Calculated properties

Within LDA, the (111) face of nickel indium carbide Ni6In2C (space group Fm-3m, cubic) (4.3 Å film) is found to have a calculated bandgap energy of 0.0 eV.
Au at the Pt position in L12 Pt3Sn (16.7% Au) was studied in r²SCAN, where its DOS within ~0.4 eV of EF equals 0.423 states/eV per atom.
Within HSE, a neutral N interstitial in ordered LaPt2Ge0.5Si1.5 (space group P-4m2, tetragonal) (30-atom cell, from the pure elements) (remark: doubtful: it includes the strain energy of another functional's geometry) is found to have a defect formation energy of 0.6 eV.
ordered Mg0.2Hg0.4Zn0.4Te (space group I-4m2, tetragonal) was studied in r²SCAN, where its CBM effective mass equals 0.08 mₑ.
A neutral Be vacancy (12-fold site) in Be17Hf2 (space group R-3m) (38-atom cell, Be-rich) was studied in GGA-PBEsol, where its defect formation energy equals 2.0 eV.
A neutral Mg vacancy in MgY2Cu2 intermetallic (space group P4/mbm, tetragonal) (30-atom cell, from the pure elements) was studied in PET-OMat-S (machine-learned potential), where its defect formation energy equals 1.3 eV.
Within HSE12s, the (10-10) face of NiZn2Al6 intermetallic (space group P-62m, hexagonal) (6.0 Å film) is found to have a calculated bandgap energy of 0.0 eV.
The (100) surface of PtGeS (space group Pca21) (8.8 Å film) was studied in N12-SX, where its ionization potential equals 4.9 eV.
Within vdW-DF-C09, the (110) face of Ru2RhNi2Al5 intermetallic (space group P4mm, tetragonal) (8.4 Å film) (remark: doubtful: it includes the strain energy of another functional's geometry) is found to have a surface energy γ of 2.4 J/m².
Neutral vanadium on the Ti site in vanadium titanium tantalum oxide VTiTaO6 (space group P42nm, tetragonal) (36-atom cell, from the pure elements) was studied in r2SCAN+D3(BJ), where its defect formation energy equals 2.2 eV.
Au at the Ag position in Y2PdAg intermetallic (space group Fm-3m, cubic) (1 in 8) was studied in PET-MAD-S 1.6 (machine-learned potential), where its substitution energy equals -1.3 eV.
Within vdW-DF3-opt1, Cd at the Pd position in Sc4PdNi2Cu intermetallic (space group R-3m, rhombohedral) (1 in 4) is found to have a DOS within ~0.4 eV of EF of 0.747 states/eV per atom.
A neutral Sc vacancy in CaScS2 (space group R-3m) (28-atom cell) was studied in r²SCAN, where its mean outward NN displacement Δr around the defect equals 0.102 Å and its max. displacement of host atoms equals 0.111 Å.
MnZn intermetallic (space group P4/mmm, tetragonal) was studied in r²SCAN, where its cell parameter a equals 2.779 Å, its cell length c equals 3.691 Å, its density ρ equals 7.006 g/cm^3, its average nearest-neighbour interatomic distance equals 2.696 Å and its average nearest-neighbor distance around Zn (CN = 12) equals 2.724 Å.
A neutral Te vacancy (next to 3 Cd and 1 Zn) in Cd2SnZn2Te5 (space group Cm) (30-atom cell, from the pure elements) was studied in GGA-PBEsol, where its defect formation energy equals 2.3 eV.
Within GW (G0W0@PBEsol), Be2ZnSe3 (space group Cc) is found to have a calculated bandgap energy of 3.5 eV.